Computed values

compound, space group, system, functional, remark, "V_rel (q = -2, E_F = VBM) [Å3]", "relaxation volume for q = -2, E_F at the CBM [Å3]", change in formation energy per unit tensile biaxial strain in the (001) plane for charge state -2 with the Fermi level at the valence band maximum [meV/%], "strain coefficient of the formation energy for uniaxial stress along [100], tension positive, charge state q = -2, E_F = VBM [meV/%]"
HfO2, Pca21, "N on O's site next to interstitial H, in its lowest form at each charge", DD-r2SCAN, not checked against measurements, 6.6, 3.0, -72, 38